DFT results

PbTl$_{2}$GeTe$_{2}$, atomically thin sheet
functional: PBE+D3(BJ)
lattice parameter along the a axis: 4.458 Å
mean NN distance: 2.811 Å
geometric thickness (center to center of the outermost atoms): 9.294 Å